First-principles data

[r2SCAN] InGaZnO4 (amorphous, quench rate = 270 K/ps), Zn atom (neighbours O at 1.88, 1.96, 2.00 and 2.00 Å; nearest metal In at 3.07 Å; 2.68 Å from the defect) at interstitial H (charge 0; as H on metal; nearest metals Zn at 1.8 Å, Ga at 2.0 Å, Zn at 2.7 Å, In at 3.1 Å and Ga at 3.1 Å) (remark: a learned potential made the glass; the structure isn't a minimum in HSE06; this form is never the stable one in HSE06): s contribution to the local spin moment in the PAW sphere = -0.002 electrons, p contribution to the atom's net spin in its projector augmented-wave (PAW) sphere = -0.002 electrons, d contribution to the atomic spin moment inside the PAW sphere = 0.001 electrons
[r2SCAN+rVV10//rev-vdW-DF2] CH3CC on Si-terminated CoSi2(111) (remark: the same calculation in rev-vdW-DF2 missed its lab check): formation energy w.r.t. CH4(g) + H2(g) = 3.91 eV
[r2SCAN] tetragonal (P42/nmc) Hf0.5Zr0.5O2 with Gd on 12.5% of the cation sites and compensating vacancies on 3.12% of the O sites, clamped to the polar phase's (001) plane at 0% biaxial strain, in its own lowest orientation, one quasi-random Hf14Zr14Gd4O62 cell (remark: not checked against measurements; the tetragonal cell is distorted, and is tetragonal only on average): mean electronic dielectric constant = 4.79
[r2SCAN ΔSCF on r2SCAN+rVV10 geometries] adsorbate-free W(110), Cl atom (bonded to B, and to W of the surface; one of 3 alike) of intact adsorbed BCl3, adsorbate coverage of 0.88 per nm² (remark: not checked against measurements; at best metastable, as a reacted form is lower): Cl 2p3/2 binding energy shift relative to Cl bonded to B in gas-phase BCl3 (work function of the adsorbate-free surface added) = -2.26 eV, initial-state contribution to the Cl 2p3/2 core-level shift relative to Cl bonded to B in gas-phase BCl3, with the work function of the adsorbate-free surface added = 0.80 eV, Cl 2p3/2 BE shift due to final-state effects, referenced to Cl bound to B in BCl3 vapor (WF of the adsorbate-free surface added to the BE) = -3.06 eV
[LAK on r2SCAN geometries] amorphous oxide with a metal composition of In:Ga:Zn = 1:1:2, O atom (bonded to 1 Ga and 2 Zn; 3.16 Å from the defect) at interstitial H (charge -1; as a hydroxyl; nearest metals Zn at 2.5 Å, Zn at 2.6 Å, Ga at 2.9 Å, In at 3.4 Å and Ga at 3.5 Å) (remark: such values missed their lab check; a learned potential made the glass; metals trap two of the electrons, and in HSE06 such forms are almost never as stable as charge +1; the sign means little, as η is near 1): NQCC C_Q for ¹⁷O = -4.11 MHz
[harmonic transition-state theory on optB88-vdW//rev-vdW-DF2] reaction Ru(acac)3* → Ru(acac)2* + acac* on Ru(0001) precovered with 1.3 acac per nm², 1.59 nm² cell, acac: acetylacetonate (remark: the same calculation in rev-vdW-DF2 missed its lab check on clean surfaces' barriers; the barrier may be too high, as the path starts above the reactants' lowest state; any barrier to entering the layer is left out; DFT didn't follow the whole path; may be too fast, as any rise to the separated fragments isn't counted): log₁₀ of the reaction probability per gas-surface collision at 300 °C, without blocking by the layer = 0.0
[PBEsol ΔSCF on r2SCAN+rVV10 geometries] bare β-Si3N4(0001), surface Si atom (bonded to 3 N, and to C of the adsorbate; 0.3 Å below the adsorbate-free surface's top heavy atom) beside intact adsorbed CO, coverage 0.67 per nm² (remark: its lab check passed, but had no case like this; the surface is metastable, as it has a lower form): Si 2p3/2 BE (vs. E_vac of the adsorbate-free surface, one-point calibration to experiment) = 106.98 eV, XPS chemical shift of Si 2p3/2 from the substrate component = 0.25 eV
[scalar-relativistic MP2] isolated Mg⁰–Lu⁰ atom pair, lowest electronic state found, classical scattering, repulsive part of the potential, vs. center-of-mass energy (remark: not checked against measurements): MTCS at 100 eV = 3.82 Å², MTCS at 300 eV = 2.18 Å², MTCS at 1000 eV = 1.11 Å², MTCS at 3000 eV = 0.560 Å²
[rev-vdW-DF2] α-cristobalite SiO2(101) with 4.9 single silanols per nm², band of the bend of OH bonded to Si (mixed with the motion of the slab's own bonds; Si-O stretch of OH bonded to Si; 2 modes per cell) at the reacting site before the step O-H* + SiH2I2 → O-SiH2I* + HI, 1.6 nm² cell (remark: such values missed their lab check in r2SCAN+rVV10): intensity-weighted mean harmonic frequency = 976 1/cm
[ωB97M-V/SMD//B3LYP-D4 with no outer waters] aqueous [Ni(C4H4NO2)(H2O)5]⁺ ion, octahedral, triplet, ligand bound by 1 amide N; ligand, in any protonation state: succinimidate: E_HOMO = -10.117 eV, LUMO energy level (E_LUMO, potentially a diffuse state) = 0.525 eV, gas-to-solution transfer energy (continuum solvent model) = -324.7 kJ mol⁻¹, dipole moment (origin at the center of mass) = 10.72 D
[vdW-DF2] tricarbonyl(1,3-cyclohexadiene)ruthenium adsorbed on bare RuO2(110), molecular adsorption, coverage 0.85 nm⁻² (remark: partly dissociated, with a bond stretched by over 18%): shortest bond from adsorbate C to surface O = 1.34 Å
[PBE0-D3(BJ)//ωB97X-D3(BJ)] electron-attachment-induced cleavage of vapor-phase HNO3 into neutral HONO and the atomic oxygen anion, parent molecule: nitric acid (remark: not checked against measurements): reaction threshold energy from thermochemistry at 0 K = 1.98 eV